Simulation summary

Q: What does hybrid DFT (HSE06) give for ZnCdSb2Te4Cl2 in #12?
A: The average distance d_avg from Cd to the 6 nearest atoms is 2.995 angstrom and the average distance d_avg from Zn to the 6 nearest atoms is 2.675 angstrom.

Q: What does DFT (r2SCAN) give for MgCd2Hg2O5 in #12?
A: The average distance d_avg from Cd to the 6 nearest atoms is 2.367 angstrom and the average distance d_avg from Hg to the 6 nearest atoms is 2.457 angstrom.

Q: What does DFT (PBEsol) give for Ba2CaCdTi2Se8 in #6?
A: The average distance d_avg from Cd to the 6 nearest atoms is 2.976 angstrom and the average distance d_avg from Ca to the 6 nearest atoms is 2.999 angstrom.

Task: estimate the DFT (r2SCAN) result for SrBaCdPbTe4 in #2.
Answer: average distance d_avg from Cd to the 6 nearest atoms 3.219 angstrom